tetragonal BaO2 (I4/mmm) was studied in r²SCAN shifted to the HSE06 gap, where its threshold energy for direct absorption of 1 per micrometer equals 5.26 eV, its computed absorption onset energy minus bandgap equals 1.45 eV, its threshold energy for direct absorption of 10 per micrometer equals 5.44 eV, its linear absorption coefficient (direct transitions, 589 nm) equals 0.00 per μm and its ideal solar cell efficiency η (thickness L = 0.5 μm, direct absorption) equals 0.0 %. C15H14INO (P21) was studied in r²SCAN+rVV10 shifted to the HSE06 gap, where its threshold energy for direct absorption of 1 per micrometer equals 3.51 eV, its computed absorption onset energy minus bandgap equals 0.02 eV, its threshold energy for direct absorption of 10 per micrometer equals 3.56 eV, its linear absorption coefficient (direct transitions, 589 nm) equals 0.00 per μm and its ideal solar cell efficiency η (thickness L = 0.5 μm, direct absorption) equals 1.2 %.